Calculated properties

SnBiSbTe$_4$ (space group R3m)
functional: rev-vdW-DF2
calculated band gap: 0.3 eV

Sr$_2$ZnTeO$_6$ (space group Fm-3m)
functional: revTPSS
atomic volume: 13 Å^3/atom

Mn$_3$Fe (space group Pm-3m)
functional: MEAM (force field)
modulus of rigidity (Hill average): 43.81 GPa
isotropic Young's modulus in the Voigt–Reuss–Hill (VRH) scheme: 119.4 GPa
mixing enthalpy (reference states: Fe and Mn, both in space group Fm-3m): -15.19 meV atom⁻¹
Poisson's ratio (Voigt–Reuss–Hill average): 0.363
speed of sound (longitudinal, polycrystalline): 5.225 km/s
transverse elastic wave velocity in the polycrystal: 2.424 km/s

CdSc2S4 (space group I-4), Pb substituting for Sc (site 2 of 2), 1 in 10
functional: r2SCAN
remark: doubtful: it includes the strain energy of another functional's geometry
ΔE$_{sub}$: 4.5 eV